First-principles data

Crystal & Method & Remark & Thermodynamic threshold (T = 0 K) [eV] \\
\hline
the gas-phase dissociative ionization e⁻ + Li(OH) → Li⁺ + OH + 2 e⁻ & ωB97M-V//ωB97X-D3(BJ) & not checked against measurements & 9.74 \\
gas-phase dissociative electron attachment e⁻ + Ta(OEt)4 → Ta(OEt)3⁻ + OEt & PBE0-D3(BJ)//ωB97X-D3(BJ) & not checked against measurements; a structure keeps a stray imaginary mode & 4.11 \\